Calculated properties

According to HSE06 hybrid DFT, the Hg3 S4 Zn1 (010) surface (Cm) (t$_{film}$ = 4.0 Å) has a calculated energy band gap of 2.38 eV.

At the DFT (PBEsol) level, Ag2 Al7 Y3 (C2/m) shows a mean density of states in a window of roughly ±0.4 eV centred on E$_F$ of 0.372 states/eV per atom.

According to HISS, the Cd5 S2 Te3 (100) surface (Imm2) (t$_{film}$ = 6.6 Å) has a calculated direct band gap of 2.745 eV.

At the r²SCAN+D3(BJ)-ATM level, the Cd1 Mg2 Te3 (010) surface (Cc) (t$_{film}$ = 13.7 Å) shows an electron affinity of 3.39 eV.

According to vdW-DF3-opt2, a neutral scandium interstitial (Sc$_{i}$) in In1 N8 Sc1 Y6 (P2/m) (cell size N$_{atoms}$ = 32) has a calculated widest gap in the density of states around E$_F$ of 0.763 eV and a calculated E$_{gap}$ (HOMO-LUMO) of 0.000 eV.

At the MS2 level, the Cl2 Cs1 Li1 (001) surface (P4/nmm) (t$_{film}$ = 9.4 Å) shows an electron affinity of 0.69 eV.

At the DFT (PBEsol) level, Y4As2SbBi (P2/m) shows an average volume per atom of 26.5 Å3/atom.

According to HISS, the (11-20) surface of BaPdO3 (P63mc) (11.3 Å film) has a calculated direct band gap of 3.812 eV.

According to PET-OMat-S (machine-learned potential), Ta4PtNi (P4/mcc) has an average volume per atom of 16.7 Å3/atom.

At the PET-OMat-S (machine-learned potential) level, antimony at the tellurium position (SbTe) (5-fold site) in Cr2 Fe1 Te4 (C2/m) (1-in-16 replacement) shows a ΔE$_{sub}$ of 0.51 eV.

According to AM05, Cu substituting for Sn in Mg3SnSe4 (I-42m) (1 in 5) (remark: doubtful: it includes the strain energy of another functional's geometry) has a ΔE$_{sub}$ of 0.09 eV.

According to r²SCAN+SOC, the Ca1 Rh4 Sn2 Y1 (11-20) surface (P-6m2) (t$_{film}$ = 11.1 Å) (remark: doubtful: it includes the strain energy of another functional's geometry) has a γ$_{surf}$ of 1.33 J/m2.

At the DFT (PBEsol) level, the Cu1 Pd1 Sc2 (110) surface (P4/mmm) (t$_{film}$ = 4.6 Å) shows a vacuum work function of 3.43 eV.

According to DFT-LDA, the Pd2 Pt2 Sn1 (110) surface (C2/m) (t$_{film}$ = 10.2 Å) has a vacuum work function of 5.24 eV.

According to PBEsol+SOC, the (0001) surface of NpBr3 (P63/m) (4.4 Å film) has a γ$_{surf}$ of 0.12 J/m2.

According to r²SCAN+SOC, the (010) surface of NbW3Mo8 (Cmmm) (4.7 Å film) has a γ$_{surf}$ of 3.88 J/m2.